{"compound": "SnGa2GeP4", "space_group": "No. 42", "method": "rMS-RPBEl", "density of states within about 0.2 eV of the Fermi level [states/eV per atom]": 0.244}
{"compound": "Ag2Cu3In5", "space_group": "No. 156", "method": "MGGAC", "remark": "doubtful", "density of states within about 0.2 eV of the Fermi level [states/eV per atom]": 0.329}
{"compound": "alpha′-Ag3In", "space_group": "Pm-3m", "method": "HSE06 hybrid DFT", "density of states within about 0.2 eV of the Fermi level [states/eV per atom]": 0.249, "mean Fermi velocity [10⁵ m/s]": 14.62}
{"compound": "CeBiTe", "space_group": "No. 129", "method": "PBEsol+U+SOC", "density of states within about 0.2 eV of the Fermi level [states/eV per atom]": 2.846, "largest spin moment on one atom [μB]": 0.614, "largest orbital moment on one atom, in size [μB]": 1.096}
{"compound": "Sr2Ir", "space_group": "No. 140", "method": "r2SCAN+D3(BJ)-ATM", "density of states within about 0.2 eV of the Fermi level [states/eV per atom]": 0.488, "energy relative to the Fm-3m structure [meV/atom]": 2.88}
{"compound": "MnPtCoAl", "space_group": "No. 216", "method": "LDA+SOC", "density of states within about 0.2 eV of the Fermi level [states/eV per atom]": 0.399, "largest spin moment on one atom [μB]": 3.295, "largest orbital moment on one atom, in size [μB]": 0.046}
{"compound": "RuCo3", "space_group": "No. 187", "method": "rVV10", "density of states within about 0.2 eV of the Fermi level [states/eV per atom]": 1.086, "mean Fermi velocity [10⁵ m/s]": 3.164, "spin polarisation near the Fermi level [%]": -21.95, "largest spin moment on one atom [μB]": 1.698, "magnetocrystalline anisotropy (positive for an easy axis) [meV/atom]": -0.056, "magnetocrystalline anisotropy per volume (positive for an easy axis) [MJ/m³]": -0.759}
{"compound": "A15 V3Si", "space_group": "Pm-3n", "system": "-1.5% uniaxial strain along [111]", "method": "optB86b-vdW", "density of states within about 0.2 eV of the Fermi level [states/eV per atom]": 1.520}